{"formula": "Ta3Rh", "sg": "Fm-3m, #225", "xc": "r2SCAN", "min. optical phonon freq. at Γ (imag. as negative) [cm-1]": 152.5}
{"formula": "aluminum orthoarsenate", "sg": "F-43m, #216", "xc": "PET-OMat-S (machine-learned potential)", "min. optical phonon freq. at Γ (imag. as negative) [cm-1]": -106.4}
{"formula": "Y3InN", "sg": "Pm-3m, #221", "xc": "PBEsol", "min. optical phonon freq. at Γ (imag. as negative) [cm-1]": 114.0}
{"formula": "Heusler MnCu2Sb", "xc": "r2SCAN", "min. optical phonon freq. at Γ (imag. as negative) [cm-1]": 99.64}
{"formula": "Sn3Ge8Si", "sg": "P3m1, #156", "case": "shear strain of +4.5% between the [11-20] and [0001] directions", "xc": "GFN1-xTB (tight binding)", "min. optical phonon freq. at Γ (imag. as negative) [cm-1]": 24.43}
{"formula": "HfCuRhIn", "sg": "F-43m, #216", "xc": "r2SCAN", "min. optical phonon freq. at Γ (imag. as negative) [cm-1]": 105.0, "electron-phonon coupling constant λ": 0.557, "mean free path of electrons at 300 K [nm]": 3.425}
{"formula": "Ag2Ga2SSe3", "sg": "C2", "case": "+1.6% biaxial strain in the (001) plane", "xc": "N12", "min. optical phonon freq. at Γ (imag. as negative) [cm-1]": 26.61}
{"formula": "HgTl2PbCl4", "sg": "C2/m, #12", "case": "biaxially strained by -1% in the (100) plane", "xc": "r2SCAN", "min. optical phonon freq. at Γ (imag. as negative) [cm-1]": 20.31, "ε_∞ (isotropic average)": 4.669, "orientationally averaged refractive index in the long-wavelength limit": 2.161}
{"formula": "Ti2MoNbRu4", "sg": "P4/mmm, #123", "xc": "MACE-MPA-0 (machine-learned potential)", "min. optical phonon freq. at Γ (imag. as negative) [cm-1]": 71.82}
{"formula": "Ag2Zn2TeO6", "sg": "C2/m", "case": "at 16 GPa", "xc": "r2SCAN", "min. optical phonon freq. at Γ (imag. as negative) [cm-1]": 35.59}
{"formula": "Sn2PbSiO8", "sg": "Cmm2, #35", "xc": "PET-OMAD-S (machine-learned potential)", "min. optical phonon freq. at Γ (imag. as negative) [cm-1]": 85.40, "average lattice thermal conductivity at 300 K [W/m-K]": 12.35, "Tr(κ_L)/3 at 300 K with zero isotopic mass variance [W/m-K]": 12.52}
{"formula": "Cd8SeTe7", "sg": "P-4m2, #115", "xc": "r2SCAN", "min. optical phonon freq. at Γ (imag. as negative) [cm-1]": 33.01, "average lattice thermal conductivity at 300 K [W/m-K]": 4.604, "basal-plane (⊥ c) lattice thermal conductivity at T = 300 K [W/m-K]": 4.594, "lattice thermal conductivity κ_L along c at 300 K [W/m-K]": 4.622, "Tr(κ_L)/3 at 300 K with zero isotopic mass variance [W/m-K]": 4.658}
{"formula": "gadolinium disilicate", "sg": "C2/m, #12", "case": "biaxially strained by +1.5% in the (100) plane, cell otherwise fixed", "xc": "HSE06", "min. optical phonon freq. at Γ (imag. as negative) [cm-1]": 80.76}
{"formula": "PbGeCl2I2", "sg": "P-1, #2", "case": "at the lattice parameters of SnPbCl2I2", "xc": "r2SCAN+rVV10", "min. optical phonon freq. at Γ (imag. as negative) [cm-1]": 30.97}
{"formula": "InAl5P4As2", "sg": "P3m1, #156", "case": "at the lattice parameters of InAl5P4Sb2", "xc": "r2SCAN", "min. optical phonon freq. at Γ (imag. as negative) [cm-1]": 43.84}
{"formula": "chromium monoselenide", "sg": "P63/mmc, #194", "xc": "PBEsol", "remark": "not the ground state", "min. optical phonon freq. at Γ (imag. as negative) [cm-1]": 159.4}